Calculated properties

β-Si3N4 in P63/m, P on Si's site next to a vacancy of Si, charge -3, atom: N with 1 P at 1.50 Å and 1 Si at 1.64 Å, 1.5 Å from the defect by r2SCAN meta-GGA -> Bader charge of N (ground state) -2.14 e, change in the Bader charge of N (from the perfect crystal) 0.17 e